First-principles data

Within MACE-MPA-0 (machine-learned potential), the (110) surface plane of Pd4P (No. 88) (7.2-Å-thick slab) is found to have an E_surf of 1.19 J/m2.
The (100) surface plane of Pd3Sn (No. 139) (8.1-Å-thick slab) was studied in GGA-PBEsol, where its E_surf equals 1.55 J/m2.
Within PET-OMat-S+D3(BJ) (machine-learned potential), the (010) surface plane of CsAuSe3 (No. 15) (13.1-Å-thick slab) is found to have an E_surf of 0.27 J/m2.
The (111) surface plane of Cu3Sn (No. 221) (4.4-Å-thick slab) was studied in HSE (remark: doubtful: it includes the strain energy of another functional's geometry), where its E_surf equals 0.80 J/m2.
The (101) surface plane of BeAg2I4 (No. 121) (5.6-Å-thick slab) was studied in SCAN+rVV10 (remark: doubtful: it includes the strain energy of another functional's geometry), where its E_surf equals 0.15 J/m2.
The (11-20) surface of Rb2K2BeAs2 (R-3m) (5.7 Å film) was studied in r2SCAN+D4+SOC (remark: doubtful: it includes the strain energy of another functional's geometry), where its E_surf equals 0.27 J/m2.
The (110) surface of K2YO6I (Fm-3m) (5.8 Å film) was studied in r²SCAN, where its E_surf equals 1.23 J/m2.
The (010) surface plane of SrCaAuAl (No. 38) (8.7-Å-thick slab) was studied in HSE (remark: doubtful: it includes the strain energy of another functional's geometry), where its E_surf equals 0.62 J/m2.
The (001) surface plane of ScPtGe (No. 62) (7.4-Å-thick slab) was studied in GGA-PBEsol, where its E_surf equals 1.79 J/m2.
Within HSE, the (311) surface of Mg2Si (Fm-3m) (17.2 Å film) (remark: doubtful: it includes the strain energy of another functional's geometry) is found to have an E_surf of 1.26 J/m2.
Within r²SCAN, the (100) surface plane of RbCa2Cl5 (No. 71) (6.3-Å-thick slab) is found to have an E_surf of 0.35 J/m2.
Within r²SCAN, the (0001) surface of SrAg2S2 (P-3m1) (13.8 Å film) is found to have an E_surf of 0.41 J/m2.